Calculated properties

crystal & case & method & remark & result \\
\hline
α-cristobalite SiO2(101) with a single-silanol density of 4.9 nm⁻² & reaction O-Ti(OtBu)3* + H2O → O-Ti(OH)(OtBu)2* + tBuOH (co-reactant's ligand exchange; following O-H* + Ti(OtBu)4 → O-Ti(OtBu)3* + tBuOH; the grafted Ti is bonded to one O of the surface), slab area 1.63 nm² per cell & transition-state theory on HSE06-D3(BJ)//r2SCAN+rVV10 with a ωB97M-V cluster correction & r2SCAN+rVV10 missed its lab check on barriers; a higher saddle may lie on the way; the products lie above the transition state & log10 of the rate constant of crossing the barrier in s⁻¹ (from the adsorbed state, 300 °C) 6.3; log10 of the rate constant of crossing the barrier in s⁻¹ (from the adsorbed state, 400 °C) 7.1 \\
bare rutile GeO2(110) & ordered monolayer of the carboxylic acid C19H38O2 (R-COOH → RCOO* + H*, R = octadecyl, H* on a surface anion), 4.2 molecules per nm², 3 per cell & rev-vdW-DF2 & this kind of calculation missed its lab check; sensitive to the slab's thickness; such changes were mostly too negative & change in work function on coating (the step in the vacuum level, with no band bending) -1.71 eV \\